1. gas-phase EI fragmentation CHBr₃ + e⁻ → [CBr₃]⁺ + H + 2e⁻: ωB97M-V//ωB97X-D3(BJ) thermochemical threshold energy at 0 K 11.76 eV
2. the gas-phase dissociative ionization e⁻ + AlMe2(vinyl) → AlMe2⁺ + C2H3 + 2 e⁻: B2GP-PLYP-D3(BJ)//ωB97X-D3(BJ) (remark: not checked against measurements) thermochemical threshold energy at 0 K 10.00 eV
3. dissociative attachment process e + TiF₃Cl → F⁻ + TiF₂Cl in the gas phase: PBE0-D3(BJ)//ωB97X-D3(BJ) (remark: not checked against measurements) thermochemical threshold energy at 0 K 2.25 eV
4. gas-phase dissociative ionization e⁻ + MgCl(OMe) → MgCl⁺ + OCH3 + 2 e⁻: PBE0-D3(BJ)//ωB97X-D3(BJ) (remark: not checked against measurements) thermochemical threshold energy at 0 K 11.56 eV
5. gas-phase dissociative electron attachment e⁻ + MoO2(NMe2) → MoO2⁻ + NMe2: PBE0-D3(BJ)//ωB97X-D3(BJ) (remark: not checked against measurements) thermochemical threshold energy at 0 K 1.74 eV
6. gas-phase dissociative ionization e⁻ + Hdmamp → dmamp + H⁺ + 2 e⁻, parent molecule: 1-dimethylamino-2-methyl-2-propanol, dmamp: 1-dimethylamino-2-methyl-2-propoxyl radical: B2GP-PLYP-D3(BJ)//ωB97X-D3(BJ) (remark: this method's mean absolute error is over its lab check's limit) thermochemical threshold energy at 0 K 18.05 eV
7. gas-phase dissociative ionization e⁻ + InH2(tBu) → InH2⁺ + tBu + 2 e⁻: B2GP-PLYP-D3(BJ)//ωB97X-D3(BJ) (remark: not checked against measurements) thermochemical threshold energy at 0 K 8.89 eV
8. fragmentation of an isolated Mn(OAc)₂ molecule into Mn(OAc)⁻ and OAc upon electron attachment: r2SCAN-D4//ωB97X-D3(BJ) (remark: not checked against measurements) thermochemical threshold energy at 0 K 3.92 eV
9. gas-phase ion-pair dissociation e⁻ + SnCl₃Br → SnCl₃⁺ + Br⁻ + e⁻: r2SCAN-D4//ωB97X-D3(BJ) (remark: not checked against measurements) thermochemical threshold energy at 0 K 8.42 eV
10. gas-phase dissociative ionization e⁻ + Hf(NMe2)2(NEtMe) → Hf(NMe2)2 + NEtMe⁺ (rearranged) + 2 e⁻: r2SCAN-D4//ωB97X-D3(BJ) (remark: not checked against measurements) thermochemical threshold energy at 0 K 9.26 eV
11. the gas-phase dissociative ionization e⁻ + CuHCl → CuH + Cl⁺ + 2 e⁻: ωB97M-V//ωB97X-D3(BJ) (remark: not checked against measurements; the double hybrid and the other functionals disagree) thermochemical threshold energy at 0 K 15.49 eV
12. gas-phase ion-pair formation e⁻ + TiCl4(PMe3) → TiCl3(PMe3)⁺ + Cl⁻ + e⁻: B2GP-PLYP-D3(BJ)//ωB97X-D3(BJ) (remark: not checked against measurements) thermochemical threshold energy at 0 K 6.58 eV
13. gas-phase dissociative electron attachment e⁻ + Mo(MeCp)(CO)(NO) → Mo(MeCp)(CO) + NO⁻: ωB97M-V//ωB97X-D3(BJ) (remark: not checked against measurements; a ground state's spin is unsure) thermochemical threshold energy at 0 K 2.91 eV
14. gas-phase dissociative ionization e⁻ + SiMe2Br → SiMeBr + CH3⁺ + 2 e⁻: r2SCAN-D4//ωB97X-D3(BJ) (remark: not checked against measurements) thermochemical threshold energy at 0 K 12.65 eV
15. the gas-phase ion-pair formation e⁻ + InMe(NMe2)2 → In(NMe2)2⁺ + CH3⁻ + e⁻: PBE0-D3(BJ)//ωB97X-D3(BJ) (remark: not checked against measurements; a ground state's spin is unsure) thermochemical threshold energy at 0 K 9.01 eV
16. gas-phase dissociative ionization e⁻ + InMe2(tBu) → InMe(tBu) + CH3⁺ + 2 e⁻: PBE0-D3(BJ)//ωB97X-D3(BJ) (remark: not checked against measurements) thermochemical threshold energy at 0 K 12.51 eV
17. Ir⁻ + PH₃ channel in DEA to Ir(PH₃) in the gas phase: B2GP-PLYP-D3(BJ)//ωB97X-D3(BJ) (remark: not checked against measurements) thermochemical threshold energy at 0 K 0.82 eV
18. gas-phase EI fragmentation SnFCl + e⁻ → [SnCl]⁺ + F + 2e⁻: r2SCAN-D4//ωB97X-D3(BJ) (remark: not checked against measurements) thermochemical threshold energy at 0 K 12.36 eV
19. dissociative (e,2e) reaction of gas-phase InHFCl leading to neutral InFCl and the H⁺ ion: PBE0-D3(BJ)//ωB97X-D3(BJ) (remark: not checked against measurements) thermochemical threshold energy at 0 K 16.38 eV
20. the gas-phase ion-pair formation e⁻ + InCl3(py) → InCl2(py)⁺ + Cl⁻ + e⁻, py: pyridine: r2SCAN-D4//ωB97X-D3(BJ) (remark: not checked against measurements) thermochemical threshold energy at 0 K 6.94 eV
21. electron-impact ion-pair formation from gas-phase Mg(CF₃)Cl yielding MgCl⁺ and CF₃⁻: ωB97M-V//ωB97X-D3(BJ) (remark: not checked against measurements) thermochemical threshold energy at 0 K 8.70 eV
22. the gas-phase dissociative ionization e⁻ + LaCl2(NCO) → LaCl(NCO)⁺ + Cl + 2 e⁻: CCSD(T)//ωB97X-D3(BJ) (remark: not checked against measurements) thermochemical threshold energy at 0 K 11.10 eV
23. the gas-phase dissociative electron attachment e⁻ + Ti(NEtMe) → Ti + NEtMe⁻: B2GP-PLYP-D3(BJ)//ωB97X-D3(BJ) (remark: not checked against measurements; a ground state's spin is unsure) thermochemical threshold energy at 0 K 2.15 eV
24. reaction MoOCl₂(g) + e⁻ → MoOCl⁻(g) + Cl(g): CCSD(T)//ωB97X-D3(BJ) (remark: not checked against measurements; some of this molecule's thresholds have a large triples correction; a ground state's spin is unsure) thermochemical threshold energy at 0 K 2.84 eV
25. dissociative attachment process e + AsF₂Cl → F⁻ + AsFCl in the gas phase: CCSD(T)//ωB97X-D3(BJ) (remark: not checked against measurements) thermochemical threshold energy at 0 K 1.45 eV
26. fragmentation of an isolated SnF₄(PH₃) molecule into SnF₄⁻ and PH₃ upon electron attachment: r2SCAN-D4//ωB97X-D3(BJ) (remark: not checked against measurements) thermochemical threshold energy at 0 K -1.92 eV
27. gas-phase dissociative ionization e⁻ + GaEt2 → GaEt + C2H5⁺ + 2 e⁻: r2SCAN-D4//ωB97X-D3(BJ) (remark: not checked against measurements) thermochemical threshold energy at 0 K 9.54 eV
28. reaction WBr(g) + e⁻ → W⁺(g) + Br⁻(g) + e⁻: ωB97M-V//ωB97X-D3(BJ) (remark: not checked against measurements; includes a large, rough spin-orbit shift) thermochemical threshold energy at 0 K 7.93 eV
29. gas-phase dissociative ionization e⁻ + WF6(NHMe2) → WF5(NHMe2) + F⁺ + 2 e⁻: ωB97M-V//ωB97X-D3(BJ) (remark: not checked against measurements) thermochemical threshold energy at 0 K 21.23 eV
30. gas-phase dissociative ionization e⁻ + MoCpCl(CO) → MoCl(CO) + Cp⁺ + 2 e⁻: PBE0-D3(BJ)//ωB97X-D3(BJ) (remark: not checked against measurements) thermochemical threshold energy at 0 K 11.96 eV
31. gas-phase ion-pair dissociation e⁻ + SiHBrI₂ → SiHI₂⁺ + Br⁻ + e⁻: r2SCAN-D4//ωB97X-D3(BJ) (remark: not checked against measurements) thermochemical threshold energy at 0 K 7.80 eV
32. dissociative (e,2e) reaction of gas-phase C₂H₅Cl leading to neutral CH₃CHCl and the H⁺ ion, parent molecule: chloroethane: CCSD(T)//ωB97X-D3(BJ) thermochemical threshold energy at 0 K 17.73 eV